Computed values

According to HSE03+SOC, a (1 1 0)-oriented surface of TaPtZn$_{2}$ (space group #99) (film thickness 8.0 Å) has a D(E) averaged from about 0.2 eV below to about 0.2 eV above E$_{F}$ of 0.439 states/eV per atom.